Computed values

## Ba₅O₆Sn, freestanding sheet
SevenNet-l3i5 (machine-learned potential) results
mean in-plane Young's modulus of the sheet: 19.83 N/m

## Se₂W, freestanding sheet
LAK results
mean in-plane Young's modulus of the sheet: 120.2 N/m

## GeSSe, freestanding sheet
PBE results
mean in-plane Young's modulus of the sheet: 71.37 N/m

## Bi₂S₃, freestanding sheet
PBE+D3 results
mean in-plane Young's modulus of the sheet: 67.22 N/m

## Bi₂SeTe₂, freestanding sheet
PBEsol results
mean in-plane Young's modulus of the sheet: 53.68 N/m

## BiSSbTe₂, freestanding sheet
SevenNet-0 (machine-learned potential) results
mean in-plane Young's modulus of the sheet: 25.39 N/m

## ordered GaTe₀.₅Se₀.₅, freestanding sheet
PBE+D3(BJ) results
mean in-plane Young's modulus of the sheet: 62.06 N/m

## PtSSe, freestanding sheet
PBEsol results
mean in-plane Young's modulus of the sheet: 73.63 N/m

## MoS₂, freestanding sheet
Stillinger-Weber (force field) results
mean in-plane Young's modulus of the sheet: 97.72 N/m

## S₂Sn, freestanding sheet
PBE results
mean in-plane Young's modulus of the sheet: 65.11 N/m

## ordered W₀.₅Mo₀.₅Te₂, freestanding sheet
PET-OMAD-S (machine-learned potential) results
mean in-plane Young's modulus of the sheet: 87.88 N/m

## S₂W, freestanding sheet
PBEsol results
mean in-plane Young's modulus of the sheet: 148.1 N/m

## Ga₂O₄Zn, freestanding sheet
PET-MAD-S 1.6+D3(BJ) (machine-learned potential) results
mean in-plane Young's modulus of the sheet: 192.9 N/m

## S₂V, freestanding sheet
r2SCAN results
mean in-plane Young's modulus of the sheet: 99.87 N/m
largest spin moment on one atom: 0.931 μB

## PbS, freestanding sheet
r2SCAN results
mean in-plane Young's modulus of the sheet: 52.59 N/m

## Cl₂Mg, freestanding sheet
PBEsol results
mean in-plane Young's modulus of the sheet: 38.18 N/m